First-principles data

- In3Ga2As2Bi3 [R3m]: PBEsol average volume per atom 31.4 A^3/atom
- CoPdPt2Ni4Ge2Si2 [I4mm]: PBEsol DOS near EF (about ±0.4 eV) 0.410 states/eV per atom, G_Hill 63.23 GPa, VRH Young's modulus 172.7 GPa, Γ-point frequency of the computational cell's topmost phonon branch 420.1 1/cm, energy of mixing ΔE_mix (reference states: PdPtNi2GeSi and CoPtNi2GeSi, both in space group P4mm) -1.933 meV/atom, VRH Poisson's ratio 0.365
- Mg6Bi2N [Fm-3m]: HSEsol+SOC DOS near EF (about ±0.2 eV) 0.321 states/eV per atom
- In2C3N6 [C2/m]: optB88-vdW average volume per atom 12.0 A^3/atom